First-principles data

With r2SCAN meta-GGA, we obtain for SrAl2O4 in P21, no. 4 (remark: without LO-TO splitting) a top optical phonon of 898 cm-1.

With HSE06 hybrid DFT, we obtain for CaCrO4 in I41/amd (remark: without LO-TO splitting) a top optical phonon of 970 cm-1.